{"formula": "Cr₃Fe₃BeGe₂ (chromium iron beryllium germanide)", "sg": "P-62m", "xc": "r2SCAN meta-GGA", "net moment [μB per atom]": 0.00}
{"formula": "V-Co-Ga compound V₅CoGa₄", "sg": "P4/m", "xc": "r2SCAN meta-GGA", "net moment [μB per atom]": 0.00}
{"formula": "Ag2Cu2FeGa3Se8", "sg": "P-4m2", "xc": "HSE06 hybrid DFT", "calculated band gap [eV]": 1.09}
{"formula": "YAgO₂ (yttrium silver oxide)", "sg": "R-3m", "xc": "r2SCAN meta-GGA", "volume [Å³ per atom]": 16.5}
{"formula": "iron digermanide", "sg": "P4/mmm", "xc": "GGA-PBEsol", "density [g/cm³]": 7.89, "energy above competing phases [meV/atom]": 58, "states at Fermi level [per eV per atom]": 0.42, "experiment": "FeGe2 (tetragonal, I4/mcm): density 7.7 g/cm³"}
{"formula": "GeRu₂O₇", "sg": "C2/c", "xc": "r²SCAN+rVV10", "net moment [μB per atom]": 0.00}
{"formula": "Cd₃IrO₆ (cadmium iridium oxide)", "sg": "R-3", "xc": "HSE06 hybrid DFT", "net moment [μB per atom]": 0.00}
{"formula": "In2HfTi2Mo4S14", "sg": "P312", "xc": "GGA-PBEsol", "net moment [μB per atom]": 0.00}
{"formula": "LaHf₃As₄ (lanthanum hafnium arsenide)", "sg": "P6₃/mmc", "xc": "r²SCAN+rVV10", "energy of formation [eV per atom]": -1.31}
{"formula": "Cr₂Ru₂O₁₁ (chromium ruthenium oxide)", "sg": "P-1", "xc": "r²SCAN+U+rVV10", "density [g/cm³]": 4.09, "energy above competing phases [meV/atom]": 105}
{"formula": "Ti-Tc-Ni compound Ti₈Tc₃Ni₅", "sg": "Pm-3m", "xc": "r2SCAN meta-GGA", "energy of formation [eV per atom]": -0.46}
{"formula": "Fe3NiP2", "sg": "Pmc21", "xc": "r2SCAN meta-GGA", "net moment [μB per atom]": 0.72}